Computed values

1. a-ZrSiO4, reaction Zr-O + NH3 → Zr-NH2 + H-O of one molecule with one Zr-O bond, at one 1.93 Å bond picked for a low transition state and for a low product, with the attacked Zr bonded to 7 O, and the leaving O to 2 Zr at an angle of 116° to the bond, before the molecule comes: r2SCAN+rVV10 (remark: a learned potential made the glass) Bader charge on the attacked Zr atom 2.60 e, net atomic charge of the leaving O from Bader analysis -1.20 e